{"compound": "BiSbS3", "space_group": "C2/m, No. 12", "method": "DD-r2SCANH with spin-orbit coupling", "excess of the least direct gap over the band gap by DD-r2SCANH [eV]": 0.20}
{"compound": "ordered CdIn0.5Al0.5SbTe", "space_group": "C2, No. 5", "method": "DD-r2SCANH with spin-orbit coupling", "excess of the least direct gap over the band gap by DD-r2SCANH [eV]": 0.00}
{"compound": "CuAlTe2", "space_group": "P-4m2", "method": "DD-r2SCANH with spin-orbit coupling", "excess of the least direct gap over the band gap by DD-r2SCANH [eV]": 0.02}
{"compound": "ordered Mg0.75Zn0.25S", "space_group": "P-43m, No. 215", "method": "DD-r2SCANH with spin-orbit coupling", "excess of the least direct gap over the band gap by DD-r2SCANH [eV]": 0.00}